Calculated properties

pristine (110) surface of rutile SnO₂, ordered monolayer of the phosphonic acid C11H26NO3P (R-PO(OH)2 → RPO3H* + H*, R = 11-aminoundecyl, H* on a surface anion), 3.11 molecules per square nanometre, with 2 in the computational cell by rev-vdW-DF2 (remark: this kind of calculation missed its lab check; sensitive to the slab's thickness; such tilts were far too large; a proton has passed between the heads, so the equation gives their average form) → average cant angle of the tails, measured from the surface normal 57 degrees